Computed values

Rb3RhF6 (space group C2/m) by r²SCAN -> formation energy -2.60 eV per atom
CaNiCuAs2 (space group I-4m2) by r²SCAN -> As 4p orbital occupancy per atom 4.1, band center ε_4p − E_F of occupied As states -4.31 eV
triclinic Pd4Ge (space group P-1, no. 2) by r²SCAN -> shear modulus 36.1 GPa, tensile modulus 101 GPa, Poisson's coefficient ν 0.40, calculated density 11.1 g/cm^3, bulk modulus −V(∂P/∂V) 163 GPa, elastic anisotropy index Aᵁ 1.6
orthorhombic Ba3Ca (space group Immm, no. 71) by r²SCAN -> DOS at the Fermi level 0.55 per eV per atom